Simulation summary

According to hybrid DFT (HSE06), BeCN$_2$ (space group I-42d, No. 122) has a calculated smallest direct gap of 5.919 eV. According to TPSS, beta-MoSi2 (space group P6222) (remark: doubtful: the gap is so narrow that the bands may be crossed or inverted) has a calculated smallest direct gap of 0.586 eV. According to SCAN+rVV10, CdBa$_2$H$_6$ (space group I4/mmm, No. 139) has a formation energy of -0.4 eV/atom. According to DFT-PBEsol, Cr3Si (space group Pm-3n) has a density of states within about 0.2 eV of the Fermi level of 0.690 states/eV per atom. According to DFT (r2SCAN), ZnSbAs (space group P3m1) (remark: doubtful) has a mean Fermi velocity of 9.338 10⁵ m/s. According to DFT-PBEsol, Cu$_3$Pt$_2$Rh$_2$ (space group C2/m, No. 12) (remark: without LO-TO splitting) has a highest zone-center phonon frequency of 243 cm-1. According to DFT (r2SCAN), CsSbSeTe (space group R3m, No. 160) has a mean electron effective mass of 0.17 m_e. According to evGW@r2SCAN, MgGeS$_3$ (space group Pnma, No. 62) has an onset of strong absorption (10 per μm) of 1.822 eV, a reflectance at 589 nm of 38.65 %, a refractive index at 589 nm of 4.002, an extinction coefficient at 589 nm of 1.036, a refractive index at 193 nm of 2.622 and an extinction coefficient at 193 nm of 1.982. At the DFT-PBEsol level, ZnMoF6 (space group R-3) shows a lattice constant a of 5.153 Å, a lattice constant c of 13.93 Å, a density of 4.283 g/cm³ and a mean distance to the nearest neighbour of 1.963 Å. According to rev-vdW-DF2, PbIBr$_2$ (space group C2/m, No. 12) (remark: doubtful) has a hole mass (harmonic mean over directions) of 0.419 m_e. According to DFT-PBEsol, Sr$_2$SH$_2$ (space group P-3m1, No. 164) (+6.75% [1-100]/[0001] shear strain) has a median energy of the optical transitions of 6.325 eV, an energy relative to the unstrained cell of 9.415 meV/atom and a shear stress of 2.186 GPa. According to DD-r2SCANH, Zn$_3$Cd$_2$Te$_2$O$_3$ (space group P1, No. 1) has a calculated smallest direct gap of 1.357 eV. At the DFT (r2SCAN) level, NiRuVHf (space group P4mm, No. 99) (cell parameters taken from HfTiRuNi) shows a net magnetic moment of 0.5 μB/atom. According to DFT (r2SCAN), KRhF6 (space group R-3) (remark: doubtful: the cells may differ in a second way, such as a distortion that only some of them made, so their differences needn't come from the stated change) has a calculated band gap of 0.2 eV. At the DFT-PBEsol level, CoFe$_7$ (space group I4/mmm, No. 139) shows a net magnetic moment of 2.2 μB/atom. According to hybrid DFT (HSE06), Sb$_3$AlN$_2$As$_2$ (space group P3m1, No. 156) has a formation energy of 0.1 eV/atom.